First-principles data

Substitutional Cd on the Mo site in MoSi₂ (I4/mmm) (chemical-potential range limited by precipitation of the pure elements or by vacancies forming spontaneously, without other compounds as competing phases) was studied in r2SCAN (remark: not checked against measurements; may not be converged with the cell's size), where its solution energy of Cd under Mo-rich conditions, relative to bulk Cd equals 5.25 eV and its solution energy of Cd under Si-rich conditions, relative to bulk Cd equals 3.84 eV.
Within RPBE on r²SCAN geometries, substitutional Sb on the Os site in AlOs (Pm-3m) (chemical-potential range limited by precipitation of the pure elements or by vacancies forming spontaneously, without other compounds as competing phases) (remark: not checked against measurements) is found to have a solution energy of Sb under Os-rich conditions, relative to bulk Sb of 1.78 eV and a solution energy of Sb under Al-rich conditions, relative to bulk Sb of 1.05 eV.
One N2 molecule in a-MgAl₂O₄ (energetically preferred site in one glass model, centered 1.59 Å from the nearest atom of the unperturbed network, closest approach N–Mg at 2.27 Å) was studied in r²SCAN+rVV10 (remark: not checked against measurements; a learned potential made the glass; bonds of the glass change), where its solution energy (relative to the free gas, negative if bound) equals 0.91 eV and its ΔZPE of dissolution equals 0.07 eV.
B trapped at a vacancy of Ti in TiSi2 (Cmcm) (B next to 3 Si and 3 Ti, host Si displaced off the lattice sites, including the vacancy's formation, B taken from α-rhombohedral B, removed Ti referred to the pure element) was studied in PBEsol on rescaled r²SCAN geometries (remark: not checked against measurements), where its energy of solution ΔE_sol (ZPE not included) equals 4.25 eV.
Within r²SCAN+rVV10 on rescaled r²SCAN geometries, F at an interstitial site in Al₂Pt (Fm-3m) (most stable site, F next to 2 Al, host Pt displaced off the lattice sites, F taken from F₂ gas) (remark: not checked against measurements; the lowest interstitial has a host atom off its site, which may take a high barrier to reach; in the undisturbed crystal it would dissolve less, bind to vacancies more strongly and perhaps move faster) is found to have an energy of solution ΔE_sol (ZPE not included) of -2.46 eV and an energy of dissolution (r2SCAN ZPVE included) of -2.44 eV.
One Kr atom in a-Nb₂O₅ (energetically preferred site in one glass model, centered 2.71 Å from the nearest atom of the unperturbed network, closest approach Kr–O at 2.90 Å) was studied in r²SCAN on r²SCAN+rVV10 geometries (remark: not checked against measurements; a learned potential made the glass), where its solution energy (relative to the free gas, negative if bound) equals 0.67 eV.
Interstitial Cr in TiAlN2 (I41/amd) (an ordered alloy) was studied in optB86b-vdW on r²SCAN geometries (remark: not checked against measurements), where its solution energy of Cr relative to bulk Cr equals 8.05 eV.
Ir on N's site in Ti2AlN (P63/mmc) was studied in optB86b-vdW on r²SCAN geometries (remark: not checked against measurements), where its solution energy of Ir relative to bulk Ir and N₂ equals 7.67 eV.
Within r²SCAN on r²SCAN+rVV10 geometries, one Kr atom in amorphous MgSiO3 (at one cell's lowest site, centred 2.69 Å from the nearest atom of the undisturbed glass, closest contact Kr to O 2.85 Å) (remark: not checked against measurements; a learned potential made the glass; bonds of the glass change; counted from a lower form of the glass) is found to have a solution energy (relative to the free gas, negative if bound) of 0.34 eV.
Within optB86b-vdW on r²SCAN geometries, Y on Si's site in Mo3Si (Pm-3n) (remark: not checked against measurements) is found to have a defect formation energy of dissolved Y, chemical potentials fixed by bulk Y and bulk Si of 4.10 eV.
an extra Ti atom in fluorosilicate glass (SiOF) with 7% F (charge +3, Fermi level at mid-gap, mean over cells' lowest sites) was studied in HSE06 on r²SCAN geometries (remark: not checked against measurements; the glass is a bond-switching model), where its dissolution energy with respect to a free Ti atom equals -0.78 eV.
Within RPBE on r²SCAN geometries, substitutional Ge on the C site in AlCV₂ (P6₃/mmc) (remark: not checked against measurements) is found to have a defect formation energy of dissolved Ge, carbon chemical potential from diamond, Ge from its bulk of 4.84 eV.
Within r²SCAN+rVV10 on rescaled r²SCAN geometries, O bound to the Nb vacancy in CNb (Fm-3m) (O-Nb coordination number 5, off-lattice host C, incl. vacancy formation, μ_O from H₂O with H₂ as product, μ_Nb from the pure element) (remark: not checked against measurements; the defect's cell may have distorted, which slightly raises its energy) is found to have an energy of solution ΔE_sol (ZPE not included) of 4.67 eV and an energy of dissolution (r2SCAN ZPVE included) of 4.43 eV.
Within r2SCAN, La_i in amorphous WO₃ (net charge +3, Fermi energy at midgap, cell average over ground-state sites) (remark: not checked against measurements; a learned potential made the glass; the glass settled further in some cells) is found to have a solution energy referenced to bulk La of -11.32 eV and a dissolution energy with respect to a free La atom of -15.25 eV.
Substitutional Sn on the N site in NTa (P-6m2) was studied in RPBE on r²SCAN geometries (remark: not checked against measurements; may not be converged with the cell's size), where its solution energy of Sn relative to bulk Sn and N₂ equals 11.26 eV.
Within PBEsol on r²SCAN geometries, Zn at an interstitial site in N₆Ta₅ (P6₃/mcm) (remark: not checked against measurements) is found to have a solution energy of Zn relative to bulk Zn of 2.39 eV.